First-principles data

Formula, Symmetry, System, Functional, Remark, Substitution energy [eV]
orthorhombic HfCuScS₄, "Imma, #74", "chlorine atom occupying a sulfur lattice site (Cl_{S}) (next to 1 Cu, 1 Hf and 2 Sc), 1 of 16 replaced", MS-PBEl, doubtful: it includes the strain energy of another functional's geometry, 0.03
hexagonal Ga₂Mo₂C, "P6₃/mmc, #194", "aluminum atom occupying a molybdenum lattice site (Al_{Mo}), 1 of 16 replaced", DFT-r2SCAN, doubtful, 0.89
L12 Pd₃Fe, -, "silver atom occupying an iron lattice site (Ag_{Fe}), 1 of 8 replaced", DFT-PBEsol, -, 0.03
orthorhombic Pt₃CoLa₂Ge₄, "C222, #21", "palladium atom occupying a platinum lattice site (Pd_{Pt}) (4-fold site), 1 of 9 replaced", PET-OMat-S (machine-learned potential), -, 0.29
hexagonal Zn₂CuPdBa₄, "P6̄m2, #187", "lithium atom occupying a zinc lattice site (Li_{Zn}) (next to 3 Pd), 1 of 8 replaced", DFT-r2SCAN, -, 0.48
trigonal Ta₂Hf₂CN₃, "P3̄m1, #164", "molybdenum atom occupying a tantalum lattice site (Mo_{Ta}), 1 of 8 replaced", DFT-PBEsol, -, 1.35
γ-lithium tetrathiophosphate, -, "bromine atom occupying a sulfur lattice site (Br_{S}) (site 2 of 3), 1 of 16 replaced", DFT-r2SCAN, -, 0.42
tetragonal Hf₃Ge₂, "P4/mbm, #127", "sodium atom occupying a germanium lattice site (Na_{Ge}), 1 of 12 replaced", MACE-MPA-0 (machine-learned potential), -, 4.37
monoclinic Ga₅InN₅As, "Cm, #8", "tin atom occupying a gallium lattice site (Sn_{Ga}) (site 2 of 5), 1 of 15 replaced", PET-OMat-S (machine-learned potential), -, 1.47
cubic ordered YSe₀.₇₅S₀.₂₅, "Pm3̄m, #221", "bismuth atom occupying an yttrium lattice site (Bi_{Y}) (next to 6 Se), 1 of 16 replaced", optB88-vdW, doubtful: it includes the strain energy of another functional's geometry, 3.87
Ti2PdZn, F-43m, "Ga substituting for Zn, 1 in 8", DFT-r2SCAN, -, -0.76
hexagonal Sc₅Si₃, "P6₃/mcm, #193", "arsenic atom occupying a scandium lattice site (As_{Sc}) (8-fold site), 1 of 20 replaced", DFT-HSE06, -, 2.13
Sc2InAlN4, Cmmm, "Cd substituting for Sc, 1 in 8", PET-OMat-S (machine-learned potential), -, 6.14
cubic RhIrHfSc, "F4̄3m, #216", "ruthenium atom occupying a rhodium lattice site (Ru_{Rh}), 1 of 8 replaced", DFT-HSE06, -, 0.27
Ca3WO6, R-3, "V substituting for W (site 1 of 2), 1 in 4", DFT-r2SCAN, doubtful, 2.73
monoclinic Y₃Ca₂S₆, "C2/m, #12", "chlorine atom occupying a sulfur lattice site (Cl_{S}) (site 2 of 2), 1 of 18 replaced", MACE-MPA-0 (machine-learned potential), -, 0.77